Crystal  Space group  System  Functional  Remark  Surface energy [J m-2]
CrCdTlCl6(11-20) surface  P312, no. 149  13.0 Å thick layer  PBEsol  -  0.25
MnTiO4(001) surface  P2/c, no. 13  7.3 Å thick layer  r2SCAN+rVV10  not the ground state  1.79
W5Nb2(0001) surface  R-3m, no. 166  12.9 Å thick layer  mBEEF  doubtful: it includes the strain energy of another functional's geometry  3.50
Pb3MgS2Se2(11-20) surface  R3m, no. 160  4.1 Å thick layer  PET-MAD-S 1.6 (machine-learned potential)  -  0.21
Tl3Ca(311) surface  Pm-3m, no. 221  4.3 Å thick layer  PET-OMat-S (machine-learned potential)  -  0.48
FeRh3Al2  P4/mmm  (101) surface, 11.2 Å film  N12  doubtful: it includes the strain energy of another functional's geometry  2.64
RhCoZnSn  F-43m  (110) surface, 8.6 Å film  PBEsol  -  1.43
Ti3CN2  Cmcm  (001) surface, 8.5 Å film  HSE06  doubtful: it includes the strain energy of another functional's geometry  1.49